First-principles data

Within LAK, HfCrN₂ (hafnium chromium nitride) in #187 (keeping the HfTiN₂ lattice) is found to have a density of states within about 0.2 eV of the Fermi level of 0.269 states/eV per atom, a spin polarisation near the Fermi level of 50.23 % and a largest spin moment on one atom of 2.762 μB.

Within PBE+D3(BJ), a sheet of CuSnO2 (remark: doubtful) is found to have a density of states within about 0.2 eV of the Fermi level of 0.240 states/eV per atom.

ordered Cd₀.₅Zn₀.₅CS₃ in #148 was studied in r2SCAN+rVV10, where its volume equals 18.3 Å³/atom.

Within SevenNet-l3i5 (machine-learned potential), Hf₅CN₄ in #166 is found to have a volume of 11.9 Å³/atom.

Within PBE, ordered Cd₀.₅Zn₀.₅Al₂O₄ in #216 (ε_[110] = +3%, uniaxial) is found to have a density of 4.688 g/cm³, a mean distance to the nearest neighbour of 1.947 Å, a shortest distance from O to its first shell of neighbours of 1.914 Å, a longest distance from O to its first shell of neighbours of 2.108 Å and a mean transverse strain of -0.896 %.

RuNbO₄ (ruthenium niobium oxide) in #65 was studied in LDA, where its magnetic moment equals 0.12 μB/atom.

Within PBEsol, AgAuO (silver gold oxide) in #67 (ε_[100] = +1.6%, uniaxial) is found to have a lattice constant a of 6.459 Å, a lattice constant b of 7.577 Å, a lattice constant c of 4.203 Å, a density of 10.36 g/cm³, a mean distance to the nearest neighbour of 2.034 Å and a shortest distance from Au to its first shell of neighbours of 1.996 Å.

Within PBEsol, CaFe₂O₄ (calcium iron oxide) in #63 (ε_[001] = +1%, uniaxial) is found to have a magnetic moment of 1.06 μB/atom.

ordered W₀.₅Mo₀.₅O₃ in #129 ((110) plane strained biaxially by +1%) was studied in HSE06@PBE, where its calculated smallest direct gap equals 1.409 eV.

W₃NbCN₃ in #8 ((001) plane strained biaxially by +3%) was studied in MACE-MPA-0 (machine-learned potential), where its energy relative to the unstrained cell equals 36.35 meV/atom and its mean in-plane stress, positive in tension equals 17.96 GPa.

Experimentally, Ga2MgO4 (spinel, Fd-3m) at ambient pressure has a static permittivity of 11.7. Within PBEsol, spinel Ga₂MgO₄ in #227 (at 6 gigapascals) is found to have a static dielectric constant of 9.5.

Within PET-OMAD-S (machine-learned potential), Sr3Ca3Au2Hg2 in Amm2 (remark: without LO-TO splitting) is found to have a highest zone-center phonon of 164 cm-1.

Within PBEsol, InH₃ (indium hydride) in #167 (keeping the RuH₃ lattice) is found to have a calculated band gap of 0.00 eV.

SnSiO4 in P21 (at 5 GPa) was studied in PBEsol, where its lattice constant a equals 4.043 Å, its lattice constant b equals 4.054 Å, its lattice constant c equals 8.563 Å, its density equals 4.989 g/cm³, its mean distance to the nearest neighbour equals 1.779 Å and its shortest distance from Si to its first shell of neighbours equals 1.642 Å.

Within r2SCAN, Al₆Se₇ (aluminum selenide) in #11 (remark: doubtful: it includes the strain energy of another functional's geometry) is found to have a formation energy of -0.72 eV/atom.

TiCr₂NbO₈ (titanium chromium niobium oxide) in #65 was studied in r2SCAN, where its density of states within about 0.4 eV of the Fermi level equals 0.212 states/eV per atom, its spin polarisation near the Fermi level equals 100 % and its largest spin moment on one atom equals 2.103 μB.

Within PET-OMat-S (machine-learned potential), ReBC in #186 is found to have a shear modulus (Hill average) of 176.5 GPa, a Young's modulus (Hill average) of 456.0 GPa, an elastic constant C11 of 668.3 GPa, an elastic constant C12 of 98.68 GPa, an elastic constant C13 of 249.1 GPa and an elastic constant C33 of 812.4 GPa.

Within GFN1-xTB (tight binding), ordered Sn₀.₁Si₀.₄Ge₀.₅ in #119 (ε_[110] = +1%, uniaxial) is found to have a volume of 24.1 Å³/atom.

NbScN₂O in #65 (ε_[010] = +1%, uniaxial) was studied in PBE, where its calculated smallest direct gap equals 1.606 eV.

ZrTiSe4 in P-4m2 (at 1 GPa) was studied in PBEsol, where its change in volume equals -1.139 %.

intermetallic Ti₃Mo₃Co₇ in #160 was studied in MACE-MPA-0 (machine-learned potential), where its volume equals 12.9 Å³/atom.

A sheet of Al2BN3 was studied in LDA, where its calculated smallest direct gap equals 3.314 eV.

In the lab, ZnS (phase not stated) shows a hole mass of 0.57 m_e (weighted average). Within WC, 8H-ZnS in P63mc is found to have a hole mass (harmonic mean over directions) of 0.385 m_e.

Within HSE06, ordered SrZr₀.₅Ti₀.₅O₃ in #87 (ε_[110] = -1.5%, uniaxial) is found to have a calculated band gap of 4.17 eV.